Computed values

With DFT (PBEsol), we obtain for hexagonal Nd3MnBi5 [P63/mcm] (remark: 4f moments left out) a max. atomic moment of 3.54 μB, a J_s of 0.16 T, a Fermi-level spin polarization magnitude of 32 % and a ferromagnetic stabilization energy relative to the lowest competing magnetic order of 16 meV per magnetic atom.